Simulation summary

## polar orthorhombic (Pca21) HfO2 with Ba on 6.25% of the cation sites and Nb on 12.5% of the cation sites, stress-free, one quasi-random Hf26Nb4Ba2O64 cell
r2SCAN+rVV10 results
mean Z* of Nb: 6.15 e
mean Z* of Hf: 5.27 e
mean Z* of Ba: 2.88 e
mean Z* of O: -2.62 e